r2SCAN+rVV10 run on ordered InAs0.2P0.8 (space group I-4), (210) surface plane finished: ionisation energy = 5.35 eV
r²SCAN run on Mg2Rh3P3 (space group Immm) finished: density = 6.04 g/cm³, E_hull (compound itself excluded from the hull) = 119 meV per atom, cohesive energy = 4.45 eV atom⁻¹, density of states at the Fermi energy = 0.26 per eV per atom
GGA-PBEsol run on La2Zn5Al (space group Amm2), (001) surface finished: γ_surf = 1.10 J/m^2
r²SCAN run on Ti4GaSi7 (space group I-4m2) finished: enthalpy of formation = -0.55 eV atom⁻¹